DFT results

Crystal  System  Functional  Remark  Result
a-InGaZnO4 (cooling rate 3 K/ps)  H on metal at an O vacancy holding one H (charge +1)  r2SCAN meta-GGA  such values missed their lab check, which had only other elements; a learned potential made the glass; some sites include a lasting rearrangement of the glass  size of the quadrupole coupling C_Q of ²H (mean over the 3 sites where it's bonded to 1 In and 1 Ga) 0.077 MHz; size of the quadrupole coupling C_Q of ²H (mean over the 5 sites where it's bonded to 1 In and 1 Zn) 0.047 MHz
amorphous multicomponent oxide with In, Ga and Zn cations in a mole ratio of 2:1:1  H on metal at an O vacancy holding two H (charge 0)  LAK on r2SCAN geometries  such values missed their lab check, which had only other elements; a learned potential made the glass; some sites include a lasting rearrangement of the glass  mean abs(C_Q) for ²H over 12 sites 0.061 MHz; lower end of the range of ²H C_Q magnitudes at 12 sites 0.027 MHz; unsigned quadrupolar coupling C_Q of the ²H nucleus, greatest value among 12 sites 0.092 MHz; 1σ width of the distribution of ²H quadrupolar coupling (C_Q) magnitudes over 12 sites 0.023 MHz
amorphous Ga-Zn oxide (Ga:Zn = 1:2)  hydroxyl's H at interstitial H (charge -1; with two electrons trapped on metals)  HSE06 on r2SCAN geometries  such values missed their lab check, which had only other elements; a learned potential made the glass; some sites may ionize in a larger cell; some sites include a lasting rearrangement of the glass; most sites are probably less stable than at charge +1  mean abs(C_Q) for ²H over 8 sites 0.228 MHz; lower end of the range of ²H C_Q magnitudes at 8 sites 0.130 MHz; unsigned quadrupolar coupling C_Q of the ²H nucleus, greatest value among 8 sites 0.297 MHz; 1σ width of the distribution of ²H quadrupolar coupling (C_Q) magnitudes over 8 sites 0.066 MHz
amorphous multicomponent oxide with In, Ga and Zn cations in a mole ratio of 3:1:1  H on metal at interstitial H (charge -1)  HSE06 on r2SCAN geometries  such values missed their lab check, which had only other elements; a learned potential made the glass; most sites include a lasting rearrangement of the glass; most sites probably have a lower form  mean abs(C_Q) for ²H over 16 sites 0.056 MHz; lower end of the range of ²H C_Q magnitudes at 16 sites 0.034 MHz; unsigned quadrupolar coupling C_Q of the ²H nucleus, greatest value among 16 sites 0.106 MHz; 1σ width of the distribution of ²H quadrupolar coupling (C_Q) magnitudes over 16 sites 0.019 MHz; size of the quadrupole coupling C_Q of ²H (mean over the 7 sites where it's bonded to 2 In) 0.047 MHz; size of the quadrupole coupling C_Q of ²H (mean over the 3 sites where it's bonded to 1 In and 1 Ga) 0.076 MHz
amorphous Ga-Zn mixed oxide with a molar Ga-to-Zn ratio of 1:1  H on metal at an O vacancy holding one H (charge +1)  HSE06 on r2SCAN geometries  such values missed their lab check, which had only other elements; a learned potential made the glass; some sites include a lasting rearrangement of the glass  mean abs(C_Q) for ²H over 6 sites 0.070 MHz; lower end of the range of ²H C_Q magnitudes at 6 sites 0.056 MHz; unsigned quadrupolar coupling C_Q of the ²H nucleus, greatest value among 6 sites 0.109 MHz; 1σ width of the distribution of ²H quadrupolar coupling (C_Q) magnitudes over 6 sites 0.020 MHz
amorphous In-Ga mixed oxide with a molar In-to-Ga ratio of 1:5  H on metal at an O vacancy holding one H (charge +1)  LAK on r2SCAN geometries  such values missed their lab check, which had only other elements; a learned potential made the glass; some sites include a lasting rearrangement of the glass  mean abs(C_Q) for ²H over 6 sites 0.075 MHz; lower end of the range of ²H C_Q magnitudes at 6 sites 0.063 MHz; unsigned quadrupolar coupling C_Q of the ²H nucleus, greatest value among 6 sites 0.085 MHz; 1σ width of the distribution of ²H quadrupolar coupling (C_Q) magnitudes over 6 sites 0.009 MHz
amorphous In-Ga mixed oxide with a molar In-to-Ga ratio of 1:1  hydroxyl's H at interstitial H (charge +1)  HSE06 on r2SCAN geometries  such values missed their lab check, which had only other elements; a learned potential made the glass; some sites include a lasting rearrangement of the glass  size of the quadrupole coupling C_Q of ²H (mean over the 3 sites where its O is bonded to 3 In) 0.253 MHz; absolute ²H quadrupole coupling constant C_Q, averaged over the 4 sites where the attached O is coordinated by 1 In and 1 Ga 0.186 MHz
amorphous In-Ga mixed oxide with a molar In-to-Ga ratio of 1:2  H on metal at an O vacancy holding two H (charge 0)  r2SCAN meta-GGA  such values missed their lab check, which had only other elements; a learned potential made the glass; some sites include a lasting rearrangement of the glass  mean abs(C_Q) for ²H over 4 sites 0.069 MHz; lower end of the range of ²H C_Q magnitudes at 4 sites 0.028 MHz; unsigned quadrupolar coupling C_Q of the ²H nucleus, greatest value among 4 sites 0.097 MHz; 1σ width of the distribution of ²H quadrupolar coupling (C_Q) magnitudes over 4 sites 0.030 MHz